DFT results

With RPBE + defect scattering theory, we obtain for an added Sn atom in cobalt disilicide (CoSi2) [No. 225] (Si-site kick-out, with the displaced Si kept in the cell) (remark: not checked against measurements; less reliable, as a host atom has left its site) a dilute-limit defect resistivity per at.% of 17.6 μΩ cm per at.%.